Simulation summary

Calculations on the elementary step CH3C(CH3)O* + * → CH3C(CH2)O* + H* on Ru(0001) with rev-vdW-DF2 yield a C–H distance in the transition state, breaking bond of 1.41 Å, an imaginary frequency of the transition state (magnitude, rigid slab) of 660 1/cm, a q_Bader(ads) at the TS of -0.52 e and a ΔE_ZPE‡ for the forward reaction of -0.12 eV.